Computed values

* In6PSb5 [No. 5], (100) face, 20.4 Å thick: r2SCAN VBM depth below vacuum 4.77 eV
* LaCuIn [P-62m], (10-10) surface, 19.3 Å film: BEEF-vdW (remark: doubtful: it includes the strain energy of another functional's geometry) surface energy 1.04 J/m²
* RbBeI3 [No. 12], (001) face, 12.0 Å thick: HSE06 average nearest-neighbor distance 2.661 Å, distance between the top and bottom atomic planes of the slab 9.242 Å, minimum nearest-neighbour distance 2.359 Å
* SrPd4Bi2 [No. 136], (001) face, 10.9 Å thick: optB88-vdW E_vac − EF 4.01 eV